crystal; space group; case; theory; remark; result
a single Mo adatom at a close-packed step, with Sn in every second site of its edge, of Mo(110); -; -; transition-state theory on RPBE with r2SCAN+rVV10's prefactor; "the same calculation in r2SCAN+rVV10 missed its lab check on barriers; the adatom is metastable, as it's lower once it enters or rearranges the surface; the added element's arrangement is assumed"; "terrace hopping rate per path at 25 °C 800 s⁻¹; terrace hopping rate per path at 100 °C 62000 s⁻¹; terrace hopping rate per path at 250 °C 8.9e+06 s⁻¹; terrace hopping rate per path at 400 °C 1.4e+08 s⁻¹"
perovskite SrTiO3 with 5 Ba for Sr in 8 formula units; -; one quasi-random cell, stress-free, space group Cm, pseudocubic axes a ≤ b ≤ c, single domain at 0 K and fixed strain; LDA; "the same calculation in r2SCAN+rVV10 missed its lab check; functionals disagree over twofold along one direction; the cell is polar, so this may be a frozen ferroelectric's response; omits the quantum motion that keeps real SrTiO3 non-polar"; "lowest eigenvalue of ε(0) 107; intermediate principal static dielectric constant 219; largest eigenvalue of the static dielectric tensor 244"
zinc-blende InP; F-43m; vacancy of In, in its lowest form at each charge; HSE06; -; "E_f(strained) − E_f(unstrained) for q = -3 at EF = E_VBM, hydrostatic ΔV/V0 = -1.5% -142 meV; E_f(strained) − E_f(unstrained) for q = -3 at EF = E_VBM, hydrostatic ΔV/V0 = +1.5% 113 meV; strain-induced change in formation energy of the defect in charge state -3 with the Fermi level at the valence band maximum, most favourable orientation, (001) biaxial strain of -2% -424 meV; strain-induced change in formation energy of the defect in charge state -3 with the Fermi level at the valence band maximum, most favourable orientation, (001) biaxial strain of +2% -265 meV; change in defect formation energy at -1% strain under uniaxial stress along [110] for charge state -3, most favorable orientation, Fermi level at the VBM -198 meV; change in defect formation energy at +1% strain under uniaxial stress along [110] for charge state -3, most favorable orientation, Fermi level at the VBM -63 meV"
solid Bi(C7H14NS2)3 (C7H14NS2 has SMILES CCCCN(CC)C(=S)[S-]); -; molecular crystal, sp. gr. P-1, Z(primitive) = 2; PBE0-D4//rev-vdW-DF2; the same calculation in rev-vdW-DF2 missed its lab check on differences between like compounds; "energy of sublimation in the static-lattice approximation 234.1 kJ mol⁻¹; ΔH_sub(298 K) estimated as ΔE_static − 2RT 229.2 kJ mol⁻¹; D4 contribution to ΔE_sub (static) 217.9 kJ mol⁻¹"
unsupported (112) thin film of I41/amd anatase TiO2 with a thickness of 6 metal-atom layers; -; HCl uptake: 1 per 29 Å² per face; PBEsol on r2SCAN+rVV10 geometries; not checked against measurements; "E_surf (mean of both faces, relative to the crystal and free HCl at 0 K) 0.3 J m⁻²; total-energy change on adsorption per HCl added to the pristine slab (negative if stabilizing) -1.112 eV"
isolated neutral I–Pt atom pair; -; lowest state identified, spin-unrestricted SCF; scalar-relativistic r2SCAN; -; "net number of unpaired spins at a separation of 0.9 Å 1; net number of unpaired spins at a separation of 1 Å 1; net number of unpaired spins at a separation of 1.1 Å 1; net number of unpaired spins at a separation of 1.2 Å 1; net number of unpaired spins at a separation of 1.3 Å 1; net number of unpaired spins at a separation of 1.4 Å 1"
gaseous ZrCl3(NH2); -; name: amidotrichlorozirconium; r2SCAN-D4//ωB97X-D3(BJ); not checked against measurements; "VIE 10.02 eV; adiabatic IE 9.55 eV; VEA 0.46 eV; adiabatic electron affinity 0.97 eV; vertical detachment energy of the anion 1.50 eV"
gaseous GaHBr; -; name: bromohydridogallium; binary-encounter-Bethe (BEB) theory on Hartree-Fock orbitals with an ωB97M-V threshold; not checked against measurements; "maximum total ionisation cross section by electron impact 7.75 Å²; electron ionization (EI) cross-section peak energy 62 eV"
tetragonal MoSi2; I4/mmm; freestanding (101) thin film (t = 1.78 nm), 18-atomic-layer slab, Si-terminated on both sides, unrelaxed spacing of 0.99 Å to the subsurface Mo layer; r2SCAN; this method missed its lab check on elements' work functions; work function 5.07 eV
bare RuAl(110); -; "surface Ru atom (bonded to 6 Al and 4 Ru, and to Mo of the adsorbate; 0.2 Å below the adsorbate-free surface's top heavy atom) beside reacted MoF6 (split into F5Mo (on Al and Ru) and F (on Al and Ru)), coverage 1.00 per nm²"; r2SCAN on r2SCAN+rVV10 geometries; other products may be lower; "Ru Bader charge (ground state) -1.51 e; final-state Bader charge of Ru, including the core-hole charge -1.54 e"
wurtzite GaN; P63mc; interstitial Pd; DD-RSH-CAM; -; "distance between Pd and its nearest neighbor N in the +3 charge state 2.04 angstrom; distance between Pd and its nearest neighbor N in the +2 charge state 2.08 angstrom; distance between Pd and its nearest neighbor N in the +1 charge state 1.90 angstrom; distance between Pd and its nearest neighbor N in the 0 charge state 1.99 angstrom"
diamond cubic Si; Fd-3m; C interstitial neighboring Al on a lattice site (C_i–Al_Si), charge 0, C2v symmetry, local vibrational mode: the highest of 3; r2SCAN; -; "mode frequency (harmonic) 954 cm⁻¹; ω_harm (64-site cell, 1 k-point) 968 cm⁻¹; harmonic vibrational wavenumber after ¹²C → ¹³C isotopic substitution of the defect's C 923 cm⁻¹"